{"compound": "Zr3Sn4Sb2", "space_group": "C2", "method": "r²SCAN", "volume [Å³/atom]": 22.8}
{"compound": "SrBi4S7", "space_group": "Cm, monoclinic", "method": "r2SCAN+rVV10", "calculated band gap [eV]": 1.29}
{"compound": "LiNbO3-type zinc metatitanate", "method": "HSE06", "calculated band gap [eV]": 4.54, "experimental value": "ZnTiO3 (R-3): band gap = 3.1 eV"}
{"compound": "KBaCu2Te4", "space_group": "I4mm, tetragonal", "method": "r2SCAN+rVV10", "formation energy [eV/atom]": -0.82}
{"compound": "CdZn3S4", "space_group": "I-42m", "system": "temperature: 900, bands: hse06, carriers: holes, doping: 19", "method": "strained cells' levels (r2SCAN, without spin-orbit coupling)", "holes' deformation potential [eV]": 2.0}
{"compound": "double perovskite Sr2CrTaO6", "method": "r2SCAN+U", "magnetisation [T]": 0.00}
{"compound": "SrNi2(AsO4)2", "space_group": "I41cd, tetragonal", "method": "r2SCAN+U", "volume [Å³/atom]": 11.7}
{"compound": "Ga2Al4O9", "space_group": "C2/m, monoclinic", "method": "r²SCAN", "electronic permittivity by r2SCAN": 3.21}
{"compound": "LaRhTeO6", "space_group": "P-31c", "method": "r2SCAN+rVV10", "density [g/cm³]": 6.32, "energy above competing phases [meV/atom]": -38, "cohesive energy [eV/atom]": 5.25}
{"compound": "Bi2FeO6", "space_group": "C2/c, monoclinic", "method": "r²SCAN", "volume [Å³/atom]": 13.6}
{"compound": "Cu2GaAlSeS3", "space_group": "P1", "method": "phonons at Γ and the response to a field (r2SCAN)", "static permittivity, as AMSET was given it": 9.1, "polar phonon's effective energy [meV]": 42}
{"compound": "Rb2Mg2S3", "space_group": "C2/m, monoclinic", "method": "HSE06", "magnetic moment [μB/atom]": 0.00}
{"compound": "dolomite calcium magnesium dicarbonate", "method": "r2SCAN+rVV10", "density [g/cm³]": 2.92, "energy above competing phases [meV/atom]": -2, "cohesive energy [eV/atom]": 6.01, "experimental value": "density = 2.84 g/cm³ (dolomite, 293 K)"}
{"compound": "AcBiO3", "space_group": "P21/c", "method": "r2SCANh", "magnetic moment [μB/atom]": 0.00}
{"compound": "Sc3ZrN4", "space_group": "Cmmm, orthorhombic", "method": "G₀W₀@r2SCAN", "lifetime of electrons at 2 eV by G0W0 [fs]": 6.5, "inelastic mean free path of electrons at 2 eV by G0W0 [nm]": 4.8, "inelastic mean free path of electrons at 5 eV by G0W0 [nm]": 1.0}
{"compound": "Nb5Si3 (pentaniobium trisilicide)", "space_group": "I4/mcm, tetragonal", "system": "(310)-oriented surface", "method": "r²SCAN", "surface energy [J/m2]": 2.57}